the reaction SiH4* → SiH3* + H* on Rh(111) precovered with 7.0 Cl per nm², 1.01 nm² cell
functional: harmonic transition-state theory on rev-vdW-DF2
remark: this method missed its lab check on clean surfaces' barriers; an adsorbed state may be short-lived
lg(k_rev/s⁻¹) at 300 °C, site-normalised, unit coverages: 12.1

the reaction CCCC* → CCC* + C* on Ru/Si-terminated CsCl-type RuSi(110)
functional: RPBE//rev-vdW-DF2
remark: the surface itself rearranges
barrier height from the adsorbed reactant to the transition state: 1.69 eV

unpassivated silicon (100) in the p(2×2) tilted-dimer structure, In atom (bonded to 2 Si of the surface) of reacted InCl3 (split into In (on Si) and 3 × Cl (on Si)), adsorbate coverage of 0.85 per nm²
functional: PBEsol ΔSCF on r2SCAN+rVV10 geometries
remark: its lab check passed, but had no case like this; its calibration, in a metal, may not carry over; other products may be lower; less sure, as electrons probably drifted into a level that the hole pulls down
In 3d5/2 BE (vs. E_vac of the adsorbate-free surface, one-point calibration to experiment): 449.66 eV

tetragonal ZrO2 (P42/nmc) whose cation sites are 6.25% Gd and 3.12% Si and whose O sites are 1.56% vacant for charge compensation, stress-free, Zr29Gd2SiO63 SQS supercell, one configuration
functional: r2SCAN+rVV10
remark: not checked against measurements; 4f levels left out
calculated energy gap (counting any defect levels): 4.5 eV